formula  space group  system  theory  result  lab value
Si (elemental silicon)  -  -  r²SCAN  mass density 2.305 g/cm³; nearest-neighbor distance averaged over all atoms 2.360 Å; a-axis lattice constant 5.449 Å; average distance from the Si site to its 4 nearest neighbors 2.360 Å  density 2.33 g/cm³ (bulk), a = 5.431 Å (cubic (FCC lattice))
BiSb₃Te₆  R3m, no. 160  +2.4% uniaxial strain along [1-100]  PBE+D3(BJ)  strain-induced change in total energy 2.837 meV per atom; axial stress under uniaxial loading (tensile positive) 1.193 GPa  -